First-principles data

We ran HSE06 on the (100) surface of Pb₃Sn₂S₅ in C2/m, #12 (10.6 Å slab) and found that its valence band maximum below the vacuum level is 5.22 eV.

When the (001) surface of MgTiO₃ in P-1, #2 (10.1 Å slab) is calculated with PBEsol, the valence band maximum below the vacuum level is 7.00 eV.

We ran PBEsol on the (100) surface of CsNaHgTe₂ in I-4m2, #119 (9.5 Å slab) and found that its valence band maximum below the vacuum level is 4.13 eV.

We ran vdW-DF3-opt1 on the (001) surface of BaSe3 in Cmcm (5.8 Å film) and found that its valence band maximum below the vacuum level is 4.92 eV.

We ran r²SCAN on the (110) surface of Ga2GeS in I-42d (4.0 Å film) and found that its valence band maximum below the vacuum level is 5.37 eV.

We ran r2SCAN-L on a sheet of In₂SiS₂Se in P-1, #2 (1 ML) and found that its valence band maximum below the vacuum level is 5.09 eV.

We ran r²SCAN on the (100) surface of Ag₂GeTe₃ in Imm2, #44 (8.9 Å slab) and found that its valence band maximum below the vacuum level is 5.09 eV.

We ran HSE03 on the point defect Si_P in a sheet of MgPSe₃ (12.5% Si substitution) and found that its valence band maximum below the vacuum level is 6.53 eV.